DFT results

| Formula | System | Functional | Remark | Etch product desorption energy [eV] |
|---|---|---|---|---|
| β-phase ZrF4(100) | reaction Zr(PMe3)* + 4 F* → Zr vacancy + ZrF4(PMe3)(g) at a top Zr atom (originally bonded to 6 F), surface area of 1.54 nm² per cell | ωB97M-V//r²SCAN+rVV10 | not checked against measurements | 4.23 |
| bare bixbyite In2O3(111) | reaction InCl3(CO)* + 3 H* (on O) → In vacancy holding 3 H + InCl3(CO)(g) at a top In atom (originally bonded to 5 O), 1.78 nm² cell | r²SCAN+rVV10 | not checked against measurements; a state may be metastable; the last uptake includes an O atom's return to its site | 2.58 |
| fluorinated m-HfO2(-111), F areal density 18.3 × 10¹⁴ cm⁻² | reaction Hf(acac)* + 3 F* → Hf vacancy + HfF3(acac)(g) at a top Hf atom (originally bonded to already come out onto the surface, 6.3 Å from its site, and has 6 F), rebuilt surface structure, A_cell = 1.31 nm² | ωB97M-V//r²SCAN+rVV10 | not checked against measurements; the surface has many rebuilt forms, and lower ones may exist; the surface is metastable, as it has a lower form | 3.65 |
| fluorinated α-Al2O3 (0001) surface with an F coverage of 10.2 nm⁻² | reaction AlBr* + 2 F* → Al vacancy + AlF2Br(g) at a top Al atom (originally bonded to 3 F and 3 O), rebuilt surface structure, A_cell = 1.37 nm² | r²SCAN+rVV10 | not checked against measurements; the starting site has a lower form; the surface has many rebuilt forms, and lower ones may exist | 4.66 |